Calculated properties

r2SCAN+U predicts that Rb2BaU2O7 (I4/mmm) has a heat of formation of -3.2 eV per atom.
r2SCAN+rVV10 gives C12H24MnN10O8 (P-1) a heat of formation of -0.4 eV per atom.
DFT (r2SCAN) gives Cs2BaTa2O7 (I4/mmm) a heat of formation of -2.9 eV per atom.
r2SCAN+rVV10 gives Cs2TiIBr5 (I4mm) a heat of formation of -1.7 eV per atom.
r2SCAN+rVV10 gives RbNaPuBr6 (P-31c) a heat of formation of -1.7 eV per atom.
r2SCAN+rVV10 predicts that Cs3Ag2I2Br3 (I4/mmm) has a heat of formation of -1.3 eV per atom.
DFT (r2SCAN) gives YHfNi2Al4 (Amm2) a heat of formation of -0.6 eV per atom.
DFT (r2SCAN) predicts that ordered Hf0.75Zr0.25Al2 (R3m) has a heat of formation of -0.5 eV per atom.